When a neutral In-site vacancy in Al2GaInN4 in Amm2 (32-atom cell) is calculated with PBEsol, the net spin moment of the cell is 3 μB and the largest spin moment on one atom is 0.549 μB.

When Cs-site K in NpCs2Br6 in Fm-3m (1 in 8) is calculated with r²SCANh, the net spin moment of the cell is 12 μB and the largest spin moment on one atom is 3.114 μB.

When Sn-site Be in LiNbO3-type SnZnO3 (1 in 8) is calculated with N12, the net spin moment of the cell is 1.999 μB and the largest spin moment on one atom is 0.305 μB.

We ran HSE06 on N-site Cl in rock-salt AlN (12.5% Cl) (remark: doubtful) and found that its net spin moment of the cell is 0.074 μB.